{"compound": "Sr2TaMoO6", "space_group": "P21/c", "method": "r2SCAN+U", "average Sr Bader charge [e]": 1.63, "average Ta Bader charge [e]": 2.97, "average Mo Bader charge [e]": 1.99, "average O Bader charge [e]": -1.37}
{"compound": "triclinic Br8 Hg2 K1 Rh1", "space_group": "#2", "method": "r2SCAN+rVV10", "average K Bader charge [e]": 0.85, "average Hg Bader charge [e]": 0.73, "average Rh Bader charge [e]": 0.73, "average Br Bader charge [e]": -0.38}
{"compound": "Ti2InN", "space_group": "R-3m", "method": "DFT (r2SCAN)", "average Ti Bader charge [e]": 1.41, "average In Bader charge [e]": -0.87, "average N Bader charge [e]": -1.95}
{"compound": "orthorhombic Br2 O2 U1", "space_group": "#62", "method": "DFT (r2SCAN)", "average U Bader charge [e]": 2.84, "average O Bader charge [e]": -0.92, "average Br Bader charge [e]": -0.51}
{"compound": "eta-carbide Mo4Co2C", "method": "DFT (r2SCAN)", "average Mo Bader charge [e]": 0.63, "average Co Bader charge [e]": -0.45, "average C Bader charge [e]": -1.62}
{"compound": "C6H16Cl2N2O3", "space_group": "P21", "method": "r2SCAN+rVV10", "average C Bader charge [e]": 0.47, "average H Bader charge [e]": 0.29, "average O Bader charge [e]": -1.21, "average N Bader charge [e]": -1.14, "average Cl Bader charge [e]": -0.75}
{"compound": "monoclinic Cl6 Ge2 In1 Na1", "space_group": "#15", "method": "r2SCAN+rVV10", "average Na Bader charge [e]": 0.90, "average In Bader charge [e]": 0.82, "average Ge Bader charge [e]": 1.14, "average Cl Bader charge [e]": -0.67}
{"compound": "orthorhombic F5 Ta1", "space_group": "#62", "method": "r2SCAN+rVV10", "average Ta Bader charge [e]": 3.26, "average F Bader charge [e]": -0.65}
{"compound": "tetragonal Cu1 Ir1 Rh6", "space_group": "#123", "method": "DFT (r2SCAN)", "average Rh Bader charge [e]": -0.02, "average Ir Bader charge [e]": -0.10, "average Cu Bader charge [e]": 0.23}
{"compound": "Ba2Pd4InAs3", "space_group": "P-4m2", "method": "DFT (r2SCAN)", "average Ba Bader charge [e]": 1.29, "average Pd Bader charge [e]": -0.43, "average In Bader charge [e]": 0.45, "average As Bader charge [e]": -0.43}
{"compound": "monoclinic F9 Ni1 Sn3", "space_group": "#9", "method": "r2SCAN+U", "average Ni Bader charge [e]": 1.49, "average Sn Bader charge [e]": 1.82, "average F Bader charge [e]": -0.77}
{"compound": "monoclinic Cu1 F4 Zn1", "space_group": "#15", "method": "r2SCAN+U", "average Cu Bader charge [e]": 1.44, "average Zn Bader charge [e]": 1.54, "average F Bader charge [e]": -0.74}
{"compound": "Cr2SnV3(PO4)6", "space_group": "P1", "method": "r2SCAN+U", "average Cr Bader charge [e]": 1.78, "average Sn Bader charge [e]": 2.75, "average V Bader charge [e]": 2.08, "average P Bader charge [e]": 3.90, "average O Bader charge [e]": -1.50}
{"compound": "NbV2W2", "space_group": "R-3m", "method": "DFT (r2SCAN)", "average Nb Bader charge [e]": 0.46, "average V Bader charge [e]": 0.65, "average W Bader charge [e]": -0.88}
{"compound": "hexagonal Al3 La2 Rh1", "space_group": "#194", "method": "DFT (r2SCAN)", "average La Bader charge [e]": 1.15, "average Rh Bader charge [e]": -2.54, "average Al Bader charge [e]": 0.08}
{"compound": "alpha-Sr2Cu(BO3)2", "method": "DFT (r2SCAN)", "average Sr Bader charge [e]": 1.65, "average Cu Bader charge [e]": 1.15, "average B Bader charge [e]": 2.40, "average O Bader charge [e]": -1.54}
{"compound": "tetragonal As1 N1 Ni1 Sr2", "space_group": "#123", "method": "DFT (r2SCAN)", "average Sr Bader charge [e]": 1.41, "average Ni Bader charge [e]": 0.18, "average As Bader charge [e]": -1.57, "average N Bader charge [e]": -1.44}
{"compound": "hexagonal In1 N3 Y4", "space_group": "#194", "method": "DFT (r2SCAN)", "average Y Bader charge [e]": 1.81, "average In Bader charge [e]": -1.22, "average N Bader charge [e]": -2.00}
{"compound": "monoclinic C8H12NO5PS2", "space_group": "#11", "method": "r2SCAN+rVV10", "average C Bader charge [e]": 0.14, "average H Bader charge [e]": 0.14, "average P Bader charge [e]": 3.40, "average O Bader charge [e]": -1.39, "average N Bader charge [e]": -1.41, "average S Bader charge [e]": 1.06}
{"compound": "orthorhombic Hf3 Ir2 Sc1", "space_group": "#26", "method": "DFT (r2SCAN)", "average Sc Bader charge [e]": 1.54, "average Hf Bader charge [e]": 1.46, "average Ir Bader charge [e]": -2.97}
{"compound": "trigonal K3 O9 U2 Zr1", "space_group": "#156", "method": "r2SCAN+U", "average K Bader charge [e]": 0.85, "average U Bader charge [e]": 2.93, "average Zr Bader charge [e]": 2.68, "average O Bader charge [e]": -1.23}
{"compound": "tetragonal Al1 Cu2 Ga1 Sr1", "space_group": "#129", "method": "DFT (r2SCAN)", "average Sr Bader charge [e]": 1.36, "average Cu Bader charge [e]": -1.05, "average Ga Bader charge [e]": -0.15, "average Al Bader charge [e]": 0.89}
{"compound": "monoclinic Se4 Te1 Ti1", "space_group": "#12", "method": "r2SCAN+rVV10", "average Ti Bader charge [e]": 1.74, "average Te Bader charge [e]": 0.93, "average Se Bader charge [e]": -0.67}
{"compound": "monoclinic Au4 Cs7 F1", "space_group": "#12", "method": "DFT (r2SCAN)", "average Cs Bader charge [e]": 0.70, "average Au Bader charge [e]": -0.97, "average F Bader charge [e]": -0.90}